Ga2TeSeS (Cc, No. 9) by r2SCAN+rVV10 and r2SCAN → maximum longitudinal piezoelectric stress coefficient 0.27 C/m², largest longitudinal piezoelectric charge coefficient 5.0 pC/N, maximum shear piezoelectric coefficient d 7.8 pC/N, hydrostatic piezoelectric strain coefficient (magnitude) 3.5 pC/N, largest longitudinal piezoelectric voltage constant 63.1 mV m/N, square of the maximum thickness-mode electromechanical coupling factor 1.2 %